Computed values

C2H6 adsorbed on Cu(111) / rev-vdW-DF2 / ΔZPVE on adsorption: 0 eV / Bader charge on the adsorbate (net): -0.03 e / change in work function due to adsorption of one adsorbate per 0.9 nm²: -0.20 eV / highest harmonic vibrational frequency of the adsorbate: 3009 cm⁻¹
conversion of adsorbed CH3NC(CH3)O and adsorbed oxygen into adsorbed CH3NC(CH2)O and adsorbed OH on Ru(10-11) / harmonic transition-state theory on RPBE//rev-vdW-DF2 (remark: the barrier may be too low, as DFT didn't follow the whole path) / 200 °C forward rate constant per site at unit coverages, log10(k/s⁻¹): -0.1 / 300 °C forward rate constant per site at unit coverages, log10(k/s⁻¹): 2.1 / 400 °C forward rate constant per site at unit coverages, log10(k/s⁻¹): 3.6 / common logarithm of the rate constant of the back reaction in s⁻¹ per site, at 300 °C and unit coverages: 5.8
Si–N bond scission in Si(CH3)3-NHSiH3, a molecular model of SiCN, via acidic hydrolysis with H3O⁺ in water, with 3 extra explicit water molecules and 1 M etchant, via an associative route / LC-ωPBE-D3(BJ)/SMD//B3LYP-D4 (remark: this method missed its lab check; in ωB97M-V/SMD it lies below a neighboring minimum, so is no barrier from that side) / relative free energy of TS2 at 25 °C (Si-N cleavage, separated reactants taken as zero): 33.5 kJ/mol
perovskite SrHfO3 with 1 Hf replaced by Si in a supercell of 8 formula units, T = 0 K, single domain, constant-strain conditions, stress-free R-3 geometry, pseudo-cubic c ≥ b ≥ a / DFT (PBEsol) (remark: not checked against measurements) / secant permittivity along c between ±1 MV/cm: 38.7 / induced polarisation along the c axis at 1 MV/cm: 3.34 μC/cm2 / dielectric energy density at an applied field of 1 MV/cm in the c direction: 1.66 J/cm³
a-InGaZnO4 (cooling rate 3 K/ps), O atom (of a hydroxyl; neighbours Zn at 2.05 Å (which has 5 O), Zn at 2.08 Å (5 O), In at 2.34 Å (5 O); H at 0.973 Å; 0.97 Å from the defect) at interstitial H (charge +1; as a hydroxyl; nearest metals Zn at 2.5 Å, Zn at 2.6 Å, In at 2.7 Å, Zn at 2.9 Å and Zn at 3.0 Å) / r2SCAN meta-GGA (remark: such values missed their lab check; a learned potential made the glass) / NQCC C_Q for ¹⁷O: -6.49 MHz / quadrupolar asymmetry parameter ηQ: 0.54
amorphous sp²-bonded BN, one H2 molecule, at one cell's bottleneck, in a ring of 7 B and 7 N atoms, centred 2 Å from the nearest atom of the undisturbed glass, closest contact H to N 1.93 Å, at the transition state / r2SCAN+rVV10 (remark: the glass is a bond-switching model; for the intact gas, which may also react with the glass) / highest harmonic frequency of the guest (host atoms fixed): 4420 cm⁻¹ / guest harm. vib. freq. (2nd highest, glass fixed): 1090 cm⁻¹ / harmonic vibrational frequency of the guest's 3rd highest mode with the glass atoms frozen: 760 cm⁻¹ / 4th highest harmonic normal-mode frequency of the gas species with the glass network fixed: 680 cm⁻¹ / 5th highest harmonic normal-mode frequency of the gas species with the glass network fixed: 360 cm⁻¹
gas-phase reaction [Zn(OEt)2]2 → 2 Zn(OEt)2 / ωB97M-V//PBE0-D3(BJ) (remark: not checked against measurements) / 298 K dissociation enthalpy: 172.0 kJ/mol / ΔGr at 298 K and 1 bar: 115 kJ/mol / ΔGr at 500 K and 1 bar: 74 kJ/mol / ΔGr at 700 K and 1 bar: 35 kJ/mol
a-SiO2 at a surface coverage of 4.1 OH/nm², reaction O-H* + SiH(NMe2)3 → O-Si(NMe2)3* + H2 (first ligand exchange), slab area 1.45 nm² per cell / transition-state theory on rev-vdW-DF2//r2SCAN+rVV10 (remark: r2SCAN+rVV10 missed its lab check on barriers; one patch of a glass that a learned potential made) / lg(k/s⁻¹) for passage over the barrier from the adsorbed state at 100 °C: -8.2 / lg(k/s⁻¹) for passage over the barrier from the adsorbed state at 200 °C: -3.6 / lg(k/s⁻¹) for passage over the barrier from the adsorbed state at 300 °C: -0.6 / lg(k/s⁻¹) for passage over the barrier from the adsorbed state at 400 °C: 1.5